According to GFN1-xTB (tight binding), B4P2AsSb in Pmm2 has a volume per atom of 13.3 Å³/atom.